At the PBE level, Pb3Si5 (No. 25) (-1% equibiaxial strain in (001)) shows a volume per atom of 27.3 Å³ per atom.

According to PBE, PtAg2O2 (No. 166) (remark: doubtful) has a volume per atom of 16.0 Å³ per atom.

According to WC, CdLi (No. 227) (with the lattice vectors of LiAl) has a calculated band gap of 0.00 eV.

At the MS2 level, LaYSi2O7 (No. 5) shows a calculated band gap of 5.04 eV.

According to SCAN, LuScLa2O6 (No. 156) has a calculated minimum direct band gap of 4.104 eV.

At the BLYP level, Nb7MoN8 (No. 47) (remark: doubtful: it includes the strain energy of another functional's geometry) shows an enthalpy of formation of -0.72 eV per atom.

At the PBEsol level, cubic TiEuO3 (9 GPa) shows a calculated band gap of 0.00 eV.

At the PBEsol level, Hf2GeSiO8 (No. 156) shows a directionally averaged hole effective mass (harmonic mean) of 1.408 m₀.

In experiments on unstrained MgTe (β, wurtzite, P63mc), the band gap is 3.49 eV (direct). According to HSE06, wurtzite MgTe (+0.5% equibiaxial strain in (0001)) has a calculated band gap of 3.08 eV.

At the PET-OMAD-S (machine-learned potential) level, LiKBrI (No. 160) (1.5 GPa) shows a volume per atom of 28.0 Å³ per atom.

At the PBEsol level, NiPdFe (No. 44) shows a density of states within about 0.2 eV of the Fermi energy of 0.727 states/eV per atom, an avg. Fermi velocity vF of 3.722 10⁵ m/s, a spin polarization near the Fermi level of -57.65 % and a largest on-site spin moment of 2.865 μB.

At the rev-vdW-DF2 level, PtOTe (P3m1) shows a volume per atom of 16.5 Å³ per atom.